Computed values

ScAl2N3 [P-6m2, #187]; r²SCAN; lowest Γ-point phonon frequency excluding acoustic modes (imaginary reported as negative) 131.2 1/cm
Pt5In [P-62m, #189], -1.6% biaxial strain parallel to (0001); HSE; lowest Γ-point phonon frequency excluding acoustic modes (imaginary reported as negative) 40.76 1/cm